alpha-Al2O3 [R-3c], C on O's site next to a vacancy of O, charge 0, atom: O with 4 Al at 1.78 to 2.15 Å, 2.6 Å from the defect
functional: r2SCAN ΔSCF
remark: such values missed their lab check
ΔEB(O 1s) relative to the perfect crystal: -0.98 eV
initial-state component of the oxygen 1s XPS chemical shift, referenced to the defect-free host: -0.77 eV
final-state contribution to the O 1s core-level shift relative to the perfect crystal: -0.21 eV